GaSc2Y3N6 in No. 65 by DFT (PBEsol) => theoretical minimum direct band gap 0.364 eV
PH4Br in P4/nmm, +4.5% shear strain between [100] and [001] by DD-r²SCANH => theoretical minimum direct band gap 6.653 eV
Ba4SbBiO in No. 107 by AM05 => theoretical minimum direct band gap 0.566 eV
ZrSrF6 in No. 67 by DD-RSH-CAM => theoretical minimum direct band gap 12.71 eV